PBE0-D3(BJ)/SMD//B3LYP-D4 with no outer waters run on aqueous conversion of [In(NH3)(OH)(H2O)4]²⁺ (octahedral, singlet) to [In(NH3)(OH)(H2O)3]²⁺ (trigonal bipyramidal, singlet), H₂O(l) used to balance the equation (remark: not checked against measurements) finished: ΔG⦵ at 25 °C = 18.4 kJ/mol
transition-state theory on HSE06-D3(BJ)//r2SCAN+rVV10 run on amorphous SiO2 with 4.1 OH/nm², H2 adsorbed on a full inhibitor layer of 1,2,4-triazole (bound by triazole + OH* → C2H2N3* + H2O; 3.4 per nm²), 10 Pa gas pressure, 1.45 nm² cell (remark: r2SCAN+rVV10 missed its lab check on layers' densities and losses; one patch of a glass that a learned potential made; the slab has a lower form) finished: log10 of the fractional coverage of physisorbed or chemisorbed intact molecules in equilibrium with the gas at 250 °C, not counting reactions = -7.6
ωB97X-D3(BJ) run on gaseous Zr(SH)⁺, triplet, cation of: (sulfanyl)zirconium finished: harmonic frequency 1 of 3 (lowest to highest) = 393 cm-1, harmonic frequency 2 of 3 (lowest to highest) = 510 cm-1, harmonic frequency 3 of 3 (lowest to highest) = 2621 cm-1
PBE0-D3(BJ)/SMD//B3LYP-D4 run on the aqueous cleavage of the Si-H bond of SiH(SiH3)2-H (a cluster model of silicon) by NH3, 3 further explicit waters, etchant at 1 mol/L, an alternative to the lowest path found, direct path with no adduct (remark: this method missed its lab check) finished: Gibbs free energy barrier at 25 °C (largest rise from the reactants or any preceding minimum) = 151.7 kJ/mol
LDA run on wurtzite-type Al0.75Sc0.25N with yttrium substituted on 2.08% of the cation sites, 0 GPa, Al35Sc12YN48 quasirandom supercell, single configuration, one polar domain (remark: not checked against measurements) finished: elastic constant C11 = 318 GPa, elastic constant C12 = 153 GPa, elastic constant C13 = 136 GPa, elastic constant C33 = 228 GPa, elastic constant C44 = 99 GPa
CCSD(T)//ωB97X-D3(BJ) run on gas-phase ion-pair formation e⁻ + Zn(allyl)Me → Zn(allyl)⁺ + CH3⁻ + e⁻ (remark: not checked against measurements) finished: thermodynamic threshold (T = 0 K) = 10.03 eV
r2SCAN+rVV10 run on a shorted capacitor of polar (Pca21) ZrO2 (001) between Ti-ended TiN(111) electrodes, 6 cation planes thick, rock-salt TiN strained to fit the film, abrupt single-domain model, polarization counted from cubic fluorite, planes counted from the interface that the polarization points away from (remark: not checked against measurements) finished: mean net Bader charge on the cations of cation layer 1 = 2.19 e, mean net Bader charge on the cations of cation layer 2 = 2.67 e, mean net Bader charge on the cations of cation layer 3 = 2.68 e, mean net Bader charge on the cations of cation layer 4 = 2.68 e, mean net Bader charge on the cations of cation layer 5 = 2.64 e, mean net Bader charge on the cations of cation layer 6 = 1.92 e
LAK + Boltzmann transport with a constant mean free path run on epsilon-zirconium(II) hydride (space group I4/mmm, no. 139), r2SCAN-relaxed structure (remark: the same calculation in r2SCAN missed its lab check) finished: ordinary Hall effect (OHE) coefficient in a weak a-axis magnetic field at 295 K (negative for electrons) = -1.44 ×10⁻¹⁰ m³/C, low-field ordinary R_H (295 K, H ∥ c) = -8.92 ×10⁻¹⁰ m³/C, orientationally averaged weak-field ordinary Hall coefficient at 295 K = -3.93 ×10⁻¹⁰ m³/C